DFT results

Calculations on CaIr2Si2 (space group I4/mmm) (wavelength: 633, thickness: 10) with PBE, from the optical spectrum yield a plasma frequency of the conduction electrons of 4.39 eV.
With r2SCAN+rVV10, we obtain for CuGaI4 (space group I-4) a frequency of the lowest Γ-point optical mode of 45 cm^-1 and a maximum zone-center phonon frequency with LO-TO splitting of 226 cm^-1.
With r2SCAN+rVV10, we obtain for Bi4Ga2Se9 (space group C2/m) a frequency of the lowest Γ-point optical mode of 28 cm^-1, a maximum zone-center phonon frequency with LO-TO splitting of 279 cm^-1 and a mean wavenumber of the polar vibrational modes of 85 cm^-1.
With the Bethe-Salpeter equation (on r2SCAN's bands), we obtain for BrFSn (space group Pnma) a S_1 exciton binding energy (BSE) of 0.342 eV, a splitting between the lowest singlet and the lowest bright exciton of 0.000 meV, a total oscillator strength f_tot of the first bright exciton of 0.55 per nm³ and a singlet–triplet energy gap ΔE_ST of 460.6 meV.
With GGA-PBEsol, we obtain for LiBaSn2 (space group Cmcm) a resistivity of a square wire of width 8 nm at room temperature of 71.1 uOhm cm.
Calculations on CdSnI4 (space group R-3m) with optB86b-vdW yield a net spin moment of 0.00 μB/atom.
With GGA-PBEsol, we obtain for LiPt2Zn (space group P4/mmm) a net spin moment of 0.00 μB/atom.
Calculations on Zn2NiGeO5 (space group Cm) with r2SCAN meta-GGA yield a theoretical density of 6.19 g/cm^3, an energy relative to the most stable decomposition products of 155 meV per atom and an atomisation energy per atom of 4.35 eV per atom.
With r2SCAN meta-GGA, we obtain for H6MnNaTh (space group F-43m) a theoretical density of 6.18 g/cm^3, an energy relative to the most stable decomposition products of -66 meV per atom and an atomisation energy per atom of 3.14 eV per atom.
With r2SCAN meta-GGA, we obtain for C2Nb2PSc (space group P6_3/mmc) a calculated band gap of 0.00 eV.
Calculations on Ge2Li (space group Cmcm) with r2SCAN meta-GGA yield a hyperbolic bandwidth of 0.00 eV, a chroma of 1, a perceptual lightness L* of 86, an a* (CIE 1976 L*a*b*) of 0.00, a CIE b* of -1 and a lowest principal plasma energy of 4.99 eV.
With r2SCAN+U, we obtain for Ac2CoFeO6 (space group Fm-3m) a ΔH_f of -2.70 eV per atom.